Simulation summary

Task: estimate the r²SCAN result for Pd4Cu5Al (P4/mmm).
Answer: formation energy -0.31 eV per atom

Task: estimate the r²SCAN result for CaGeSr (Pnma).
Answer: density 3.63 g/cm³, energy above competing phases -32 meV/atom and cohesive energy 3.31 eV/atom